Simulation summary

Formula, Space group, System, Method, Remark, Result
clean NiSi(010) surface (indexed in Pnma with b as the shortest axis), -, "F atom (in CH2F; bonded to C) of reacted CH2F2 (split into CH2F (on Si) and F (on Si)), coverage 0.89 per nm²", RPBE ΔSCF on r2SCAN+rVV10 geometries, "not checked against measurements; the thin slab distorts; the surface is metastable, as it has a lower form; other products may be lower", F 1s binding energy shift relative to F bonded to C in gas-phase CH2F2 (work function of the adsorbate-free surface added) -3.64 eV
4H-SiC, "P6_3mc, no. 186", "B_{C}–F_{i} pair, 4H polytype, charge 0, on the C site with 4 Si at 1.89 Å, atom: F with 1 B at 1.48 Å and 1 Si at 1.63 Å, part of the defect", PBEsol ΔSCF on r2SCAN geometries, "such values missed their lab check, which had only other elements", F 1s binding energy minus that of fluorine substituting for carbon in charge state +1 -0.16 eV
clean Si(100)-p(2×2) with buckled dimers, -, "F atom (bonded to Si, and to Si of the surface) of intact adsorbed SiMe3F, coverage 0.85 per nm²", r2SCAN ΔSCF on r2SCAN+rVV10 geometries, "not checked against measurements; at best metastable, as a reacted form is lower", core-level F 1s binding-energy shift (relative to F bonded to Si in gaseous SiMe3F) 0.64 eV; initial-state part of the F 1s shift (relative to F bonded to Si in gaseous SiMe3F) 3.13 eV; final-state (screening) part of the F 1s shift (relative to F bonded to Si in gaseous SiMe3F) -2.49 eV
amorphous Al2O3 bearing 7.2 fluorine atoms per square nanometer, -, "F atom (in F3Si; bonded to Si, and to Al of the surface) of reacted SiF4 (split into F3Si (on Al, F and O) and F (on Al)), coverage 0.90 per nm²", HSE06 ΔSCF on r2SCAN+rVV10 geometries, "not checked against measurements; one small patch, and a learned potential made the glass; the surface is metastable, as it has a lower form; other products may be lower", F 1s XPS chemical shift referenced to the F atom bonded to Si in the free SiF4 molecule -1.08 eV